r²SCAN run on HfO2 in Pca21, Sc on Hf's site next to Si on Hf's site, charge -1, C1 symmetry, local vibrational mode: the highest of 2 (remark: its lab check passed, but had no case like this; the structure may be metastable in r2SCAN) finished: harmonic wavenumber ν̃ = 850 1/cm, harmonic vibrational frequency with silicon-30 substituted for the defect's silicon-28 atom = 841 1/cm, ω_harm (¹⁶O→¹⁸O, one O at 1.67 Å from defect Si) = 839 1/cm
GGA-PBEsol run on hydroxyl-covered (0001) face of alpha-Al₂O₃ with 15.3 bridged OH groups/nm², band of the bend of OH bonded to two Al and Zn (the 2nd highest in wavenumber of 3 such; one mode per cell) at the reacting site after the step O-SiMe3* + ZnEt2 → O-ZnEt* + SiMe3Et (earlier: SiMe3(NMe2) binds at O-H and loses NMe2 as HNMe2), cell area 1.4 nm² (remark: such values missed their lab check in r2SCAN+rVV10; another conformer than in r2SCAN+rVV10; the product may have lower forms) finished: band position (harmonic approximation) = 1015 1/cm
rev-vdW-DF2 run on α-cristobalite SiO2(101) with 4.9 single silanols per nm², band of the bend of OH bonded to Si (mixed with the Si-O stretch of OH bonded to Si; motion of the slab's own bonds; the higher in wavenumber of 2 such; 4 modes per cell), 1.6 nm² cell (remark: such values missed their lab check in r2SCAN+rVV10) finished: mean harmonic wavenumber weighted by IR intensity = 978 1/cm
r²SCAN run on α-quartz GeO2 in P3121, P on Ge's site next to a vacancy of Ge, charge -1, C1 symmetry, local vibrational mode: the 3rd highest of 6 found about its light atoms, in a phonon gap (remark: its lab check passed, but had no case like this; further local modes may be missing) finished: harmonic wavenumber ν̃ = 680 1/cm
r2SCAN+rVV10 run on otherwise H-passivated (110) surface of Si, loss peak (mostly the Si-H stretch of SiH bonded to three Si) in the infrared difference spectrum (after less before, reacting groups only, field normal to the surface, 20 cm-1 line width) of the step SnCl4(g) → SnCl3* + Cl* (at two bonded surface atoms (bare Si and bare Si)), cell area 1.3 nm² (remark: the product may have lower forms) finished: band position (harmonic approximation) = 2143 1/cm
r²SCAN run on 4H-silicon carbide, oxygen at an interstitial site next to scandium substituting for silicon (Oᵢ–Sc_Si), 4H polytype, charge -1, Cs symmetry, local vibrational mode: the 2nd highest of 3, mostly of atoms other than the defect's O (remark: may lie within the host's longitudinal optical band) finished: harmonic wavenumber ν̃ = 1007 1/cm, harmonic frequency with ¹³C replacing one ¹²C atom 1.41 Å from the defect's O = 980 1/cm
GGA-PBEsol run on bare Ru(0001), band of the skeletal bend at CH bonded to two C and N (mixed with the rock of CH3 bonded to C; Ru-N stretch of N bonded to two C and Ru; the highest in wavenumber of 3 such; one mode per cell) at the reacting site after the step SiH3(NiPr2) → SiH3* + NiPr2*, 1.0 nm² cell (remark: such values missed their lab check in r2SCAN+rVV10; the product may have lower forms) finished: band position (harmonic approximation) = 415 1/cm
r²SCAN run on hexagonal La2O3 in P-3m1, N on O's site next to Si on La's site, charge 0, at a 4-fold site of O, C1 but nearly Cs symmetry, local vibrational mode: the 5th highest of 5 (remark: its lab check passed, but had no case like this; may lie within the host's longitudinal optical band) finished: harmonic wavenumber ν̃ = 559 1/cm
GGA-PBEsol run on β-phase Si₃N₄ (101̄0) surface with areal densities of 4.5 NH₂/nm² and 4.5 NH/nm², band of the antisymmetric N-C stretch of CH3 bonded to N (3 modes per cell) at the reacting site after the step N-H* + Hf(NMe2)4 → N-Hf(NMe2)3* + HNMe2, cell area 1.3 nm² (remark: such values missed their lab check in r2SCAN+rVV10; the product may have lower forms) finished: mean harmonic wavenumber weighted by IR intensity = 1179 1/cm
r2SCAN+rVV10 run on amorphous InGaZnO4 with 6.9 OH per nm², loss peak (mostly the symmetric C-H stretch of CH2 bonded to C and N) in the infrared difference spectrum (after less before, reacting groups only, field normal to the surface, 20 cm-1 line width) of the step O-H* + O-SiH2(NEt2)* → (O)2SiH2* + HNEt2 (earlier: SiH2(NEt2)2 binds at O-H and loses NEt2 as HNEt2), 1.2 nm² cell (remark: such values missed their lab check in r2SCAN+rVV10; one small patch, and a learned potential made the glass; the product may have lower forms) finished: band position (harmonic approximation) = 2984 1/cm
GGA-PBEsol run on pristine Ir(111), band of the symmetric C-H stretch of CH3 bonded to C (2 modes per cell) at the reacting site after the step ZnEt* → Zn* + Et* (earlier: ZnEt2 dissociates at its bond to Et), cell area 1.0 nm² (remark: such values missed their lab check in r2SCAN+rVV10; the product may have lower forms) finished: mean harmonic wavenumber weighted by IR intensity = 2850 1/cm
GGA-PBEsol run on bare W(110), band of the Mo-F stretch of F bonded to Mo and W (mixed with the W-F stretch of F bonded to Mo and W; 2 modes per cell) at the reacting site after the step MoF6 → MoF5* + F*, 1.1 nm² cell (remark: such values missed their lab check in r2SCAN+rVV10; the product may have lower forms) finished: mean harmonic wavenumber weighted by IR intensity = 473 1/cm
r²SCAN run on molybdenite (molybdenum disulphide) in P6₃/mmc, No. 194, hydrogen at an interstitial site next to selenium substituting for sulfur (Hᵢ–Se_S), 2H polytype, at the measured lattice, charge -1, Cs symmetry, local vibrational mode: the 2nd highest of 3, a bend or wag of H across its bond to S finished: harmonic wavenumber ν̃ = 769 1/cm, ω_harm (defect H → D) = 552 1/cm, harmonic frequency with ³⁴S substituted for ³²S at a site 1.44 Å from the defect's H = 769 1/cm
r2SCAN+rVV10 run on GaN(101̄0) slab with a single H adsorbed on every top-layer N and a single NH₂ on every top-layer Ga, band of the N-H stretch of weakly hydrogen-bonded NH bonded to Ga and Si (one mode per cell) at the reacting site after the step N-H* + SiMe3(NMe2) → N-SiMe3* + HNMe2, cell area 1.0 nm² (remark: the product may have lower forms) finished: band position (harmonic approximation) = 3413 1/cm, harmonic band position after H → D exchange = 2492 1/cm
r2SCAN+rVV10 run on bare Cu(110), band of the skeletal bend at N bonded to two C and two Cu (mixed with the symmetric Cu-N stretch of N bonded to two C and two Cu; rock of CH3 bonded to N; one mode per cell) at the reacting site after the step SiMe3(NMe2) → SiMe3* + NMe2*, 1.1 nm² cell (remark: such values missed their lab check in r2SCAN+rVV10; the product may have lower forms) finished: band position (harmonic approximation) = 489 1/cm, harmonic band position after H → D exchange = 425 1/cm
GGA-PBEsol run on AlN(101̄0) slab with a single H adsorbed on every top-layer N and a single NH₂ on every top-layer Al, band of the wag of NH2 bonded to Hf (mixed with the rock of NH2 bonded to Hf; one mode per cell) at the reacting site before the step N-H* + N-Hf(NH2)3* → (N)2Hf(NH2)2* + NH3 (earlier: HfCl4 binds at N-H and loses Cl as HCl, then NH3 replaces the grafted group's Cl with NH2, releasing HCl (three times)), cell area 0.9 nm² (remark: another conformer than in r2SCAN+rVV10; less sure, as it couples to atoms that were held) finished: band position (harmonic approximation) = 408 1/cm
r²SCAN run on HfZrO4 in Pc, Si on Hf's site next to a vacancy of O, polar orthorhombic phase, Hf and Zr in alternate (001) planes, charge +2, at a 3-fold site of O, C1 symmetry, local vibrational mode: the 2nd highest of 2 (remark: its lab check passed, but had no case like this; may lie within the host's longitudinal optical band) finished: harmonic wavenumber ν̃ = 815 1/cm, harmonic vibrational frequency with silicon-30 substituted for the defect's silicon-28 atom = 807 1/cm, ω_harm (¹⁶O→¹⁸O, one O at 1.68 Å from defect Si) = 807 1/cm
r²SCAN run on zincblende Si₀.₅Ge₀.₅, oxygen at an interstitial site next to oxygen at an interstitial site (Oᵢ–Oᵢ), an ordered alloy, charge 0, Cs symmetry, local vibrational mode: the 6th highest of 7, in a phonon gap (remark: its lab check passed, but had no case like this) finished: harmonic wavenumber ν̃ = 328 1/cm, harmonic frequency with ¹⁸O replacing ¹⁶O at both O sites of the defect = 321 1/cm, ω_harm (²⁸Si → ³⁰Si at one Si 1.61 Å from defect O) = 325 1/cm
r²SCAN run on 2H-tungsten diselenide, phosphorus substituting for selenium next to nitrogen substituting for selenium (P_Se–N_Se), 2H polytype, at the measured lattice, charge 0, C1 symmetry, local vibrational mode: the 3rd highest of 7 finished: harmonic wavenumber ν̃ = 567 1/cm, ν̃_harm (¹⁴N → ¹⁵N at the defect's N) = 549 1/cm
rev-vdW-DF2 run on bare Mo(110), band of the Si-H stretch of SiH bonded to three Mo (one mode per cell) at the reacting site after the step SiH3(NiPr2) → SiH3* + NiPr2*, 1.1 nm² cell (remark: such values missed their lab check in r2SCAN+rVV10; the product may have lower forms) finished: band position (harmonic approximation) = 2093 1/cm
HSE06 at r2SCAN's lattice run on zincblende aluminum arsenide in F4̄3m, No. 216, silicon substituting for aluminum next to silicon substituting for aluminum (Si_Al–Si_Al), charge 0, Cs symmetry, local vibrational mode: the 3rd highest of 6 found about its light atoms, mostly of atoms other than the defect's Si and Si, in a phonon gap (remark: its lab check passed, but had no case like this; the defect has a further local mode, which wasn't calculated) finished: harmonic wavenumber for a supercell of 64 lattice sites with single-k-point sampling = 321 1/cm